With r²SCAN+U, we obtain for LiMn2O4 in P-4m2 a D_calc of 4.24 g/cm^3 and a ΔE vs. competing phases of 13 meV/atom. In the lab, LiMn2O4 (spinel, Fd-3m) shows a density of 4.1 g/cm³. Calculations on Zr3VO in Pm-3m with r2SCAN yield a D_calc of 6.41 g/cm^3, a ΔE vs. competing phases of 161 meV/atom, an atomization energy per atom of 5.97 eV/atom and a DOS at the Fermi level of 0.57 per eV per atom. With r2SCAN, we obtain for AcCoNi₂ in #166 a D_calc of 8.97 g/cm^3, an atomization energy per atom of 4.51 eV/atom and a DOS at the Fermi level of 0.634 per eV per atom. Calculations on Ca₃Sc in #57 with r2SCAN yield a D_calc of 1.78 g/cm^3, a ΔE vs. competing phases of 21 meV/atom, an atomization energy per atom of 2.55 eV/atom and a DOS at the Fermi level of 1.08 per eV per atom. Calculations on Ag2HgZnCl4 in I-42m with r2SCAN yield a D_calc of 4.81 g/cm^3, a ΔE vs. competing phases of 112 meV/atom and an atomization energy per atom of 2.33 eV/atom. Calculations on MgNb₂N₄ in #91 with r2SCAN yield a D_calc of 5.35 g/cm^3, a ΔE vs. competing phases of 175 meV/atom and an atomization energy per atom of 5.83 eV/atom. With r2SCAN, we obtain for Mn7C in Cmcm a D_calc of 6.23 g/cm^3, a ΔE vs. competing phases of 27 meV/atom, an atomization energy per atom of 3.80 eV/atom and a DOS at the Fermi level of 0.49 per eV per atom. Calculations on tellurium(VI) oxide in #2 with r2SCAN yield a D_calc of 4.97 g/cm^3, a ΔE vs. competing phases of 238 meV/atom and an atomization energy per atom of 3.39 eV/atom. When TeO3 (α) is measured, the density is 5.07 g/cm³. With r²SCAN+rVV10, we obtain for Th₄AuAs₃ in #139 a D_calc of 10.28 g/cm^3, a ΔE vs. competing phases of 19 meV/atom, an atomization energy per atom of 6.14 eV/atom and a DOS at the Fermi level of 0.48 per eV per atom. With r2SCAN, we obtain for calcium dichloride in #60 a D_calc of 2.21 g/cm^3, a ΔE vs. competing phases of -253 meV/atom and an atomization energy per atom of 4.30 eV/atom. Experiment gives CaCl2 (Pnnm) a cohesive energy of 4.17 eV per atom (heats of formation). Experiment gives CaCl2 (hydrophilite, Pnnm) a density of 2.15 g/cm³. With r²SCAN+U, we obtain for La₂NiInO₆ in #193 a D_calc of 5.67 g/cm^3, a ΔE vs. competing phases of 330 meV/atom and a DOS at the Fermi level of 0.30 per eV per atom. With r²SCAN+rVV10, we obtain for BaIn₂BiSb in #10 a D_calc of 6.43 g/cm^3, a ΔE vs. competing phases of 15 meV/atom and an atomization energy per atom of 3.16 eV/atom. With r2SCAN, we obtain for Fe₅ZnAl₉ in #79 a D_calc of 5.12 g/cm^3, a ΔE vs. competing phases of 50 meV/atom, an atomization energy per atom of 4.00 eV/atom and a DOS at the Fermi level of 0.38 per eV per atom. With r²SCAN+U, we obtain for FeVO₃ in #2 a D_calc of 4.64 g/cm^3 and a ΔE vs. competing phases of 37 meV/atom. Calculations on SrNi₅ in #191 with r2SCAN yield a D_calc of 7.46 g/cm^3, a ΔE vs. competing phases of 42 meV/atom, an atomization energy per atom of 4.16 eV/atom and a DOS at the Fermi level of 0.90 per eV per atom. With r²SCAN+rVV10, we obtain for AgTiS₂ in #166 a D_calc of 4.82 g/cm^3, an atomization energy per atom of 4.62 eV/atom and a DOS at the Fermi level of 0.41 per eV per atom. With r2SCAN, we obtain for Ti2RuSi in Cm a D_calc of 6.37 g/cm^3, a ΔE vs. competing phases of 68 meV/atom, an atomization energy per atom of 5.87 eV/atom and a DOS at the Fermi level of 0.44 per eV per atom. Calculations on V₅Te₄ in #12 with r²SCAN+rVV10 yield a D_calc of 6.57 g/cm^3, a ΔE vs. competing phases of 9 meV/atom, an atomization energy per atom of 4.41 eV/atom and a DOS at the Fermi level of 0.03 per eV per atom. With revTPSS, we obtain for YScSi in #139 a D_calc of 3.98 g/cm^3 and a DOS at the Fermi level of 1.24 per eV per atom. With r2SCAN, we obtain for YRu₃Te₃O₁₈ in #155 a D_calc of 5.21 g/cm^3, a ΔE vs. competing phases of 78 meV/atom and an atomization energy per atom of 4.47 eV/atom. Calculations on NiGe₂O₅ in #2 with r²SCAN+U yield a D_calc of 5.64 g/cm^3 and a ΔE vs. competing phases of 65 meV/atom. Calculations on Ba₂ReO₃N in #71 with r2SCAN yield a D_calc of 8.10 g/cm^3, a ΔE vs. competing phases of 66 meV/atom, an atomization energy per atom of 5.66 eV/atom and a DOS at the Fermi level of 0.14 per eV per atom. Calculations on Ti₂TaC in #12 with r2SCAN yield a D_calc of 8.38 g/cm^3, a ΔE vs. competing phases of 61 meV/atom, an atomization energy per atom of 6.74 eV/atom and a DOS at the Fermi level of 0.87 per eV per atom. Calculations on MnGeTeO6 in P321 with r²SCAN+U+rVV10 yield a D_calc of 5.99 g/cm^3 and a ΔE vs. competing phases of 5 meV/atom.